bare Si(100) in the p(2×2) buckled-dimer reconstruction, Mg atom (in C5H5Mg; bonded to 5 C, and to 2 Si of the surface) of the adsorbed product of the step MgCp2 → Mg(C5H5)* + C5H5*, coverage 0.85 per nm²; HSE06 ΔSCF on r2SCAN+rVV10 geometries (remark: not checked against measurements; the product may have lower forms); ΔE$_B$(Mg 2p3/2) relative to Mg bonded to 10 C in gas-phase Cp2Mg -1.45 eV